| formula | case | functional | remark | result |
|---|---|---|---|---|
| hydroxylated α-cristobalite SiO$_2$(101) with 4.9 single silanols per nm² | reaction O-H* + Si2H6 → O-SiH3* + SiH4 (first ligand exchange), 1.63 nm² surface cell | r2SCAN+rVV10 | - | Bader charge of the reacting O atom at the transition state -1.57 e; Bader charge of the reacting H atom at the transition state 0.53 e |
| amorphous Al$_2$O$_3$ with 7.2×10¹⁴ OH/cm² | reaction O-H* + MoO2Cl2 → O-MoO2Cl* + HCl at a full inhibitor layer of butyltrihydroxysilane (bound by Si(nBu)(OH)3 + OH* → SiC4H11O3* + H2O; 3.6 per nm²), less one molecule per cell,, 1.11 nm² supercell | r2SCAN+rVV10 | an unconfirmed saddle; one patch of a glass that a learned potential made; the slab has a lower form | Bader charge of the reacting O atom at the transition state -1.57 e; Bader charge of the reacting H atom at the transition state 0.63 e; Bader charge of the reacting Mo atom at the transition state 2.60 e; Bader charge of the reacting Cl atom at the transition state -0.74 e |
| amorphous HfO$_2$ at zero adsorbate coverage | etch step *Hf + *OH + HBr(g) → *Hf-Br + H2O(g) (HBr turning OH into H2O; once the site has reacted with 1 HBr), 1.19 nm² surface cell | r2SCAN+rVV10 | one patch of a glass that a learned potential made | Bader charge of the reacting O atom at the transition state -1.29 e; Bader charge of the reacting Br atom at the transition state -0.52 e; Bader charge of the reacting H atom at the transition state 0.45 e |
| hydroxylated m-ZrO$_2$($\bar{1}$11) with 4.5 bridging OH/nm² | reaction O-H* + HfCpCl3 → O-Hf(C5H5)Cl2* + HCl (HfCpCl3 = trichloro(cyclopentadienyl)hafnium), 1.33 nm² supercell | r2SCAN+rVV10 | an unconfirmed saddle | Bader charge of the reacting O atom at the transition state -1.31 e; Bader charge of the reacting H atom at the transition state 0.62 e; Bader charge of the reacting Hf atom at the transition state 2.42 e; Bader charge of the reacting Cl atom at the transition state -0.76 e |
| amorphous Ta$_2$O$_5$ with 4.7×10¹⁴ OH/cm² | reaction Mo(CO)6 → Mo(CO)5* + CO, 1.27 nm² supercell | r2SCAN+rVV10 | one patch of a glass that a learned potential made; the slab has a lower form | Bader charge of the reacting O atom at the transition state -1.24 e; Bader charge of the reacting Mo atom at the transition state 1.48 e; Bader charge of the reacting C atom at the transition state 1.15 e |